| Formula | Space group | Case | Method | Remark | Result |
|---|---|---|---|---|---|
| Ta2Mo2Se7Te | Pm | neutral antisite Se on the Mo sublattice (next to 5 Se and 1 Te), 24-atom cell | HISS | - | density of states within about 0.4 eV of the Fermi level 0.274 states/eV per atom |
| Ba2ZrRhO6 | Fm-3m | Sc substitutional on Zr, 1 in 4 | DFT-r2SCAN | - | substitution energy 1.50 eV |
| RaSrNiWO6 | F-43m | S substitutional on O, 1 in 24 | DFT-r2SCAN | not the ground state | net spin moment of the cell 8 μB; largest spin moment on one atom 1.714 μB |
| Hf2Ni2Au | P4/mbm | (100)-oriented surface, 10.4 Å film | LDA (VWN) | doubtful: it includes the strain energy of another functional's geometry | surface energy 2.38 J/m2 |
| ScPtNiGa | P63mc | (10-10) surface, 3.6 Å film | DFT-PBEsol | doubtful | density of states within about 0.2 eV of the Fermi level 0.732 states/eV per atom |
| HfTiNi2SiGe | Cm | - | DFT-PBEsol | - | volume 15.1 Å³/atom |
| CdSnZn2O4 | Pm | neutral Zn-on-Sn antisite, 32-atom cell | MVS | doubtful: a label or description may not fit the structure that was computed | calculated widest gap near the Fermi level 1.806 eV; calculated gap between filled and empty levels 1.806 eV |
| LiCdHgGaTe4 | I-4 | - | PBEsol+D3(BJ) | - | formation energy -0.33 eV/atom |
| Pt5Pd3 | R-3m | Au substitutional on Pd, 1 in 12 | DFT-PBEsol | - | density of states within about 0.4 eV of the Fermi level 1.546 states/eV per atom |
| MnCuSn2S6 | Pm | - | rev-vdW-DF2 | - | density 4.000 g/cm³; mean distance to the nearest neighbour 2.391 Å; lattice constant a 7.057 Å; lattice constant b 3.648 Å; lattice constant c 9.037 Å; β of the conventional cell 101.9 ° |
| Ba2MgAg3Zn4 | P-4m2 | neutral Zn self-interstitial, 30-atom cell | DFT (LDA) | - | density of states within about 0.4 eV of the Fermi level 0.529 states/eV per atom |
| MnCr2TeO8 | Cmmm | - | DFT-r2SCAN | not the ground state | density of states within about 0.4 eV of the Fermi level 0.252 states/eV per atom; spin polarisation near the Fermi level 50.61 %; largest spin moment on one atom 2.750 μB |
| HfAgCuIn | - | thin film exposing the (110) face, about 14 Å thick | DFT-r2SCAN | - | density of states within about 0.2 eV of the Fermi level 0.386 states/eV per atom |
| W2MoCrN4 | P-6m2 | - | HSEsol | - | density of states within about 0.4 eV of the Fermi level 0.418 states/eV per atom |
| AgAl | R-3m | Sn substitutional on Al (next to 3 Ag and 9 Al), 1 in 16 | DFT-PBEsol | doubtful | density of states within about 0.4 eV of the Fermi level 0.286 states/eV per atom |
| Na3LaCl6 | R-3 | - | HSE12s | - | calculated band gap 6.79 eV |
| Cd4S3Te | Pm | Tl substitutional on Cd (site 2 of 4), 1 in 16 | SOGGA11 | doubtful: it includes the strain energy of another functional's geometry | substitution energy 1.09 eV |
| MgTi2Nb | P4/mmm | (110)-oriented surface, 7.0 Å film | DFT-PBEsol | - | calculated band gap 0.00 eV |
| Mg4ScRh5 | P4/mmm | (110)-oriented surface, 6.6 Å film | r2SCAN+SOC | - | density of states within about 0.2 eV of the Fermi level 0.764 states/eV per atom |
| Hf2Zr3C5 | C2/m | (100)-oriented surface, 9.5 Å film | DFT-PBEsol | - | density of states within about 0.2 eV of the Fermi level 0.480 states/eV per atom |
| RbY2TlS4 | P-6m2 | (11-20) surface, 8.0 Å film | HISS | doubtful: it includes the strain energy of another functional's geometry | surface energy 0.64 J/m2 |
| Na3GaI4 | I4/mmm | Sn substitutional on Ga, 1 in 4 | DFT-HSE06 | doubtful: a missing or small moment may come from starting with too little spin, or none | calculated widest gap near the Fermi level 2.153 eV; net spin moment of the cell 0.000 μB; largest spin moment on one atom 0.000 μB |
| Zr8C3N4 | C2/m | neutral N self-interstitial, 30-atom cell, from the pure elements | DFT-r2SCAN | - | formation energy -3.75 eV |
| Ti2Mo2Rh | I4/mmm | Hf substitutional on Mo, 1 in 10 | WC | - | density of states within about 0.4 eV of the Fermi level 0.613 states/eV per atom |
| beta-RbCrCl3 | - | (100)-oriented surface, 12.0 Å film | DFT-r2SCAN | not the ground state | ionization potential 3.79 eV |
| wolframite-type GaTaO4 | P2/c | - | optB88-vdW | doubtful: it includes the strain energy of another functional's geometry | formation energy -2.71 eV/atom |
| MoRu3Al2 | Cmmm | - | DFT-r2SCAN | - | formation energy -0.57 eV/atom |
| Zr2Se | P63/mmc | S substitutional on Se, 1 in 8 | r2SCAN+D3(BJ)-ATM | - | substitution energy -0.66 eV |
| Rh5CoAl4 | - | thin film exposing the (110) face, about 8 Å thick | DFT-PBEsol | - | work function 4.85 eV |
| BeCu2I4 | I-42m | - | DFT-PBEsol | - | bulk modulus 28 GPa |
| InGa2N3 | Pmn21 | Cd substitutional on In, 1 in 4 | DFT-PBEsol | doubtful: the k-mesh, or the interpolation on it, may be too coarse | net spin moment of the cell 0.475 μB; largest spin moment on one atom 0.086 μB |
| NbSn4S6Se4 | P3m1 | Te substitutional on Se (site 3 of 4), 1 in 12 | DFT-r2SCAN | doubtful: it includes the strain energy of another functional's geometry | substitution energy 0.77 eV |